Computed values

1. B2* → 2 B* on Co/Si-terminated CoSi(100): harmonic transition-state theory on optB88-vdW//rev-vdW-DF2 (remark: the same calculation in rev-vdW-DF2 missed its lab check on barriers; the saddle has no imaginary mode on a rigid slab; a lower path, on which other bonds change too, may exist; the barrier may be far too high, as the path may not begin at the reactant's lowest pose) log10 of the site-normalized backward rate constant in s⁻¹ at unit coverages, 300 °C 10.7
2. CF2 adsorbed on H-terminated Ge(100)-(2×1) with one H per dimer atom, coverage 0.78 per nm², intact: rev-vdW-DF2//r2SCAN+rVV10 (remark: not checked against measurements; at best metastable, as a reacted form is lower in r2SCAN+rVV10) ΔE_ads (negative means binding) -0.37 eV
3. surface reaction AlBr(ads) + H(ads) → Al(ads) + HBr(ads) on Al/Sc-terminated Al3Sc(111): r2SCAN+rVV10//rev-vdW-DF2 (remark: this method puts whole depositions too far uphill) energy change of the surface reaction, each species adsorbed on its own 1.93 eV
4. the gas-phase dissociative ionization e⁻ + IrCl(NH2) → IrCl + NH2⁺ + 2 e⁻: PBE0-D3(BJ)//ωB97X-D3(BJ) (remark: not checked against measurements; a ground state's spin is unsure) reaction threshold energy from thermochemistry at 0 K 14.56 eV